DFT results

SiO$_2$(101) (α-cristobalite, 4.9 OCH$_3$ nm⁻²), C atom (in CH3; bonded to 3 H, and to C of the surface) of reacted AlMe2Cl (split into CH3AlCl (on O) and C2H6 (with CH3 from the slab, with no bond to the surface)), coverage 0.61 per nm²
functional: r²SCAN+rVV10
remark: other products may be lower
internuclear distance of the carbon-hydrogen bond: 1.09 Å
bond length from adsorbate C to surface C: 1.52 Å
height above the topmost non-hydrogen atom of the adsorbate-free surface: 1.6 Å